- Cl on S's site beside Cl on S's site across the layer in free-standing monolayer 2H-MoS2: HSE (remark: not checked against measurements) formation energy for q = 0, chemical potentials from Cl₂ gas and α-S 2.37 eV
- chromium atom replacing selenium in a free-standing 2H-WSe₂ monolayer: r2SCAN+rVV10 (remark: not checked against measurements) formation energy when neutral (from bcc Cr and solid Se) 3.94 eV
- scandium atom replacing tungsten in a free-standing 2H-WS₂ monolayer: r2SCAN+rVV10 (remark: not checked against measurements) E^f[D^0] with hcp Sc and bcc W as reservoirs 0.00 eV